Simulation summary

orthorhombic WNiIr2 [No. 47] by DFT (r2SCAN) -> 5d orbital population per W atom (occupied states) 4.8, occupied W 5d band center relative to the Fermi level -3.61 eV, 3d orbital population per Ni atom (occupied states) 8.8, occupied Ni 3d band center relative to the Fermi level -1.88 eV, 5d orbital population per Ir atom (occupied states) 7.9, occupied Ir 5d band center relative to the Fermi level -3.62 eV
TlOsH2Br8 [C2/m] by r2SCAN+rVV10 -> 6s orbital population per Tl atom (occupied states) 1.9, centroid of the occupied Tl 6s PDOS (E_VBM = 0) -3.72 eV, 6p orbital population per Tl atom (occupied states) 0.8, 5d orbital population per Os atom (occupied states) 6.1, centroid of the occupied Os 5d PDOS (E_VBM = 0) -3.61 eV, 1s orbital population per H atom (occupied states) 0.6